Simulation summary

AlN in the wurtzite structure with 4.17% of its cations and 4.17% of its nitrogen atoms removed to form compensating vacancies (lowest unconstrained ferroelectric switching pathway identified for 48 f.u., Al46N46 supercell, zero external stress) was studied in HSE06 on r2SCAN+rVV10 geometries, where its theoretical E_g (at the transition state) equals 3.52 eV.
Within r2SCAN-D4//ωB97X-D3(BJ), the gas-phase ion-pair formation e⁻ + Pd(PMe3) → Pd⁻ + PMe3⁺ + e⁻ (remark: not checked against measurements) is found to have a thermochemical reaction threshold ΔE(0 K) of 9.21 eV.
the reaction Ru(Me-amd)(CO)* → Ru(Me-amd)* + CO* on Al-terminated RuAl(100) (Me-amd: N,N'-dimethylacetamidinate) was studied in r2SCAN+rVV10//rev-vdW-DF2 (remark: this method puts whole depositions too far uphill), where its surface reaction energy ΔE, each adsorbate in its own cell equals 2.41 eV.
Within HSE06 on r2SCAN+rVV10 geometries, Ba-doped rock-salt MgO (4 Ba replacing Mg in 16 formula units) (one special quasirandom structure, stress-free, space group P1) (remark: not checked against measurements; the rock-salt cell is probably only metastable; the rock-salt cell is partly reconstructed) is found to have a theoretical E_g of 4.54 eV.
A Ga atom (bonded to 4 O at 1.82 to 1.84 Å) in a-InGaZnO (In:Ga:Zn = 10:1:1) (defect-free quenched configuration #1) was studied in LAK on r2SCAN geometries (remark: such values missed their lab check; a learned potential made the glass), where its nuclear quadrupole coupling constant C_Q of ⁷¹Ga equals -11.7 MHz.
A missing Ti atom complexed with the H interstitial in anatase (titanium dioxide) (charge -3, atom: Ti with 6 O at 1.81 to 2.17 Å, 2.9 Å from the defect) was studied in HSE06 ΔSCF on r2SCAN geometries (remark: such values missed their lab check, which had only other elements), where its Ti 2p binding energy shift with respect to the pristine bulk equals -0.78 eV.
an extra Mg atom in hydrogenated amorphous silicon, with 10% H (charge 0, mean over cells) was studied in PBEsol on r2SCAN geometries (remark: not checked against measurements; a learned potential made the glass; a saddle is unconfirmed; charge or spin leaves the guest in some cells; may be too low, as a lower state was found), where its ΔE‡ for 10 Å migration from the lowest-energy site equals 1.78 eV.
The reaction O-Hf(C5H5)(NMe2)2* + H → O-Hf(C5H5)(NMe2)* + HNMe2 (ligand's removal by a hydrogen atom; following O-H* + HfCp(NMe2)3 → O-Hf(C5H5)(NMe2)2* + HNMe2; the grafted Hf is bonded to one O of the surface) on alpha-cristobalite SiO2 (101) surface, single silanol coverage 4.9 /nm² (in-plane supercell area 1.63 nm²) was studied in transition-state theory on RPBE//r2SCAN+rVV10 (remark: not checked against measurements; the surface has already gained unpaired spins), where its lg(k/s⁻¹), adsorbed state → TS, at 100 °C equals 10.9 and its lg(k/s⁻¹), adsorbed state → TS, at 200 °C equals 11.4.
Within scalar-relativistic MP2, the Mg–Ta pair (neutral atoms, isolated) (head-on impact, CM-frame energies, lowest electronic state obtained) (remark: not checked against measurements) is found to have a minimum interatomic separation R_min in a collision at 300 eV of 0.757 Å, a minimum interatomic separation R_min in a collision at 1000 eV of 0.537 Å and a minimum interatomic separation R_min in a collision at 3000 eV of 0.3709 Å.
Within optB88-vdW//rev-vdW-DF2, the reaction SiFN(CH3)2* → SiN(CH3)2* + F* on Si-terminated NbSi2(10-12) (remark: the same calculation in rev-vdW-DF2 missed its lab check) is found to have an intrinsic activation energy of the surface step, from the adsorbed reactant of 0.92 eV.
Within PBEsol on HSE06 geometries, substitutional Pt on the Ga site in gallium nitride (charge 0, spin 3/2, about C3v symmetry, nucleus: Ga with 4 N at 1.93 to 1.95 Å, 3.2 Å from the atom with the most spin, mean of 3 alike) (remark: the isotropic part lacks core polarization) is found to have an isotropic hf interaction constant a of ⁶⁹Ga of 2.69 MHz and a ⁶⁹Ga anisotropic hyperfine parameter b (A∥ = a + 2b) of 1.15 MHz.
self-trapped holes (a peroxide at charge +2) in amorphous In-Ga oxide (In:Ga = 1:1) (on atoms within a few Å of an O site at the top of the valence band, originally bonded to Ga at 1.91 Å, In at 2.04 Å, In at 2.13 Å, Fermi level at the conduction band minimum, against the perfect film) was studied in r2SCAN meta-GGA (remark: a learned potential made the glass; not checked against measurements, and a related check on crystals missed; one site in one model), where its formation energy at charge +2 equals 3.54 eV.